Simulation summary

HSE06 run on Hg3TeS2 [C2], carriers: holes finished: hole mass in HSE06, in the lightest direction = 0.40 mₑ, hole mass in HSE06, in the heaviest direction = 4.43 mₑ, assured density-of-states mass of the holes in HSE06 = 0.77 mₑ, complexity factor of the holes in HSE06 = 1.2, assured complexity factor of the holes in HSE06 = 1.2, least vertical distance from the holes' band to the next, near its edge, in HSE06 = 0.27 eV